DFT results

When KAlTi$_2$O$_6$ [C2/c, no. 15] is calculated with PBEsol (remark: without LO-TO splitting), the top zone-centre optical mode is 933 cm^-1. We ran PET-OMAD-S+D3(BJ) (machine-learned potential) on BeZnTe$_2$ [I$\bar{4}$2d, no. 122] (remark: without LO-TO splitting) and found that its top zone-centre optical mode is 510 cm^-1. We ran PBEsol on MnFe$_2$Ni$_2$ [R$\bar{3}$m, no. 166] (remark: without LO-TO splitting) and found that its top zone-centre optical mode is 298 cm^-1. We ran PBEsol on Ti$_6$C$_2$O [P4$_2$/mnm, no. 136] (remark: without LO-TO splitting) and found that its top zone-centre optical mode is 702 cm^-1.